Simulation summary

diamond-cubic Ge [Fd-3m], Na on Ge's site, charge -3, Na relaxed off the site, like an interstitial beside a vacancy by PBEsol (remark: from a small supercell, whose images affect the defect strongly; the host's gap nearly or wholly closes in this functional; rough, as an atom is too loosely held to be harmonic; sensitive to a small gap between the defect's levels) -> smallest eigenvalue of the on-site force-constant matrix of Na 1.6 eV/Å², on-site IFC of Na (intermediate axis) 1.7 eV/Å², on-site force constant of Na along the stiffest direction 5.5 eV/Å²